Computed values

| crystal | symmetry | case | method | remark | result |
|---|---|---|---|---|---|
| CoNi$_{2}$Si$_{6}$ | Immm, #71 | neutral Co self-interstitial, 36 atoms per supercell | PBE | - | DOS near E$_{F}$ (about ±0.4 eV) 0.204 states/eV per atom |
| TiVO4 | Pc | - | r²SCAN | - | DOS near E$_{F}$ (about ±0.4 eV) 0.257 states/eV per atom; spin polarization near E$_{F}$ 99.68 %; maximum local spin moment 0.808 μ_B |
| TaNbCN | R3m, #160 | - | PBEsol | - | DOS near E$_{F}$ (about ±0.4 eV) 0.310 states/eV per atom |
| CsCl-type RuSi | Pm$\bar{3}$m, #221 | neutral H at an interstitial site, 32 atoms per supercell | PBE | - | DOS near E$_{F}$ (about ±0.4 eV) 0.194 states/eV per atom |
| CsBi$_{2}$ | Fd$\bar{3}$m, #227 | Ge-on-Bi substitution, on 1 of 16 sublattice sites | PBEsol | - | DOS near E$_{F}$ (about ±0.4 eV) 0.474 states/eV per atom |
| PtPd$_{5}$Si$_{3}$ | Amm2, #38 | neutral Pd-on-Si antisite defect (next to 8 Pd and 1 Pt), 36 atoms per supercell | r²SCAN | - | DOS near E$_{F}$ (about ±0.4 eV) 0.317 states/eV per atom |
| MnGa4 | R-3m | Sn substituting for Ga, 1 in 24 | LDA | - | DOS near E$_{F}$ (about ±0.4 eV) 0.447 states/eV per atom; total spin moment m$_{s}$ of the cell 0.000 μ_B; maximum local spin moment 1.064 μ_B |
| Hf3SSe2Te3 | P3m1 | neutral Se-on-S antisite, 36-atom cell | rev-vdW-DF2 | - | DOS near E$_{F}$ (about ±0.4 eV) 0.231 states/eV per atom |
| ordered Sn$_{0.375}$Ge$_{0.625}$ | Cm, #8 | - | r²SCAN | - | DOS near E$_{F}$ (about ±0.4 eV) 0.136 states/eV per atom |
| HfSiTe | - | I-on-Te substitution in a sheet, in-plane ε$_{xx}$ = ε$_{yy}$ = +0.5%, 1/8 substitution | r²SCAN+rVV10 | doubtful | DOS near E$_{F}$ (about ±0.4 eV) 0.260 states/eV per atom |
| FeIrCo12 | R-3 | - | WC | - | DOS near E$_{F}$ (about ±0.4 eV) 1.260 states/eV per atom; spin polarization near E$_{F}$ -37.60 %; maximum local spin moment 2.590 μ_B |
| ordered Sn$_{0.5}$Ge$_{0.5}$ | R$\bar{3}$m, #166 | Ga-on-Sn substitution, on 1 of 14 sublattice sites | PBE | - | DOS near E$_{F}$ (about ±0.4 eV) 0.148 states/eV per atom |